First-principles data

When tetragonal (P42/nmc) HfO₂ doped with Sn on 6.25% of the cation sites, plus uncompensated vacancies on 1.56% of the O sites (stress-free, one quasi-random Hf30Sn2O63 cell) is calculated with r2SCAN+rVV10 (remark: the tetragonal cell is distorted, and is tetragonal only on average), the ECN of Sn is 4.7, the mean bond length around Sn is 2.097 Å, the ECN of Hf is 6.5, the mean bond length around Hf is 2.129 Å, the ECN of O is 3.3 and the mean bond length around O is 2.128 Å.
When polar orthorhombic (Pca2_1) HfO₂, Sn on 3.12% of cation sites, uncompensated O vacancies on 3.12% of O sites (stress-free, one quasi-random Hf31SnO62 cell) is calculated with r2SCAN+rVV10, the ECN of Sn is 3.3, the mean bond length around Sn is 2.315 Å, the ECN of Hf is 6.6, the mean bond length around Hf is 2.128 Å, the ECN of O is 3.4 and the mean bond length around O is 2.128 Å.
When Sn-doped antipolar orthorhombic Pbca HfO₂ with 6.25% of the cation sites occupied by Sn (stress-free, one quasi-random Hf30Sn2O64 cell) is calculated with r2SCAN+rVV10, the ECN of Sn is 6.9, the mean bond length around Sn is 2.128 Å, the ECN of Hf is 6.9, the mean bond length around Hf is 2.134 Å, the ECN of O is 3.5 and the mean bond length around O is 2.132 Å.
We ran r2SCAN+rVV10 on polar orthorhombic (Pca21) ZrO2 with Sn on 6.25% of the cation sites and uncompensated vacancies on 1.56% of the O sites (stress-free, one quasi-random Zr30Sn2O63 cell) and found that its ECN of Sn is 5.8, its mean bond length around Sn is 2.197 Å, its ECN of Zr is 6.6, its mean bond length around Zr is 2.143 Å, its ECN of O is 3.4 and its mean bond length around O is 2.143 Å.
When tetragonal (P42/nmc) ZrO₂ doped with Sn on 6.25% of the cation sites, plus uncompensated vacancies on 3.12% of the O sites (stress-free, one quasi-random Zr30Sn2O62 cell) is calculated with r2SCAN+rVV10, the ECN of Sn is 4.2, the mean bond length around Sn is 2.192 Å, the ECN of Zr is 6.5, the mean bond length around Zr is 2.145 Å, the ECN of O is 3.3 and the mean bond length around O is 2.148 Å.
We ran r2SCAN+rVV10 on a periodic stack of TiO₂ and SnO₂ (001) layers sharing one rutile lattice (7 and 1 cation planes in turn, stress-free, space group Pmna) (remark: not checked against measurements) and found that its ECoN(Sn) is 6, its maximum displacement of tin atoms from their ideal sites is 0.00 Å and its maximum displacement of oxygen atoms from their ideal sites is 0.10 Å.
When monoclinic (P21/c) HfO2 with Sn on 3.12% of the cation sites (stress-free, one quasi-random Hf31SnO64 cell) is calculated with r2SCAN+rVV10, the ECN of Sn is 6.6, the mean bond length around Sn is 2.113 Å, the ECN of Hf is 6.7, the mean bond length around Hf is 2.126 Å, the ECN of O is 3.4 and the mean bond length around O is 2.127 Å.
When Sn-doped antipolar orthorhombic Pbca HfO₂ with 25% of the cation sites occupied by Sn (stress-free, one quasi-random Hf24Sn8O64 cell) is calculated with r2SCAN+rVV10, the ECN of Sn is 6.8, the mean bond length around Sn is 2.129 Å, the ECN of Hf is 6.9, the mean bond length around Hf is 2.134 Å, the ECN of O is 3.5 and the mean bond length around O is 2.131 Å.